We ran transition-state theory on optB88-vdW//r²SCAN+rVV10 on (2,4-dimethylpentadienyl)(ethylcyclopentadienyl)ruthenium adsorbed on a full inhibitor layer of acetic acid (bound by AcOH → C2H3O2* + ½ H2; 6.7 per nm²), less one molecule per cell, on bare Cu(111) (1.48 nm² cell) (remark: not checked against measurements; with estimated vibrations) and found that its Arrhenius activation energy for molecular desorption (250 °C) is 0.79 eV, its log10 k_des (k_des in s⁻¹) for desorption of the intact molecule at 150 °C is 9.5, its log10 k_des (k_des in s⁻¹) for desorption of the intact molecule at 250 °C is 11.3 and its log10 k_des (k_des in s⁻¹) for desorption of the intact molecule at 350 °C is 12.5. We ran transition-state theory on HSE06-D3(BJ)//r²SCAN+rVV10 on H2 adsorbed on methylated amorphous SiO2 (a model of SiOCH), with 2.8 Si-CH3 and 1.4 OH per nm², carrying the product of Mo(CO)6 → Mo(CO)5* + CO (supercell area of 1.45 nm²) (remark: not checked against measurements; one patch of a glass that a learned potential made; the slab may have a lower form) and found that its Arrhenius activation energy for molecular desorption (250 °C) is 0.03 eV, its log10 k_des (k_des in s⁻¹) for desorption of the intact molecule at 150 °C is 12.1, its log10 k_des (k_des in s⁻¹) for desorption of the intact molecule at 250 °C is 12.2, its log10 k_des (k_des in s⁻¹) for desorption of the intact molecule at 350 °C is 12.3 and its log10 k_des (k_des in s⁻¹) for desorption of the intact molecule at 450 °C is 12.3.